- amorphous HfO2 with 6.7 F per nm², reaction F* + HfCl4 → Cl* + HfFCl3, 1.19 nm² cell, gas at 10 Pa: transition-state theory on optB88-vdW//r2SCAN+rVV10 (remark: r2SCAN+rVV10 missed its lab check on sticking probabilities; one patch of a glass that a learned potential made; the saddle may be that of another motion; the slab has a lower form) log10 of the reverse rate constant in s⁻¹ (250 °C) 7.7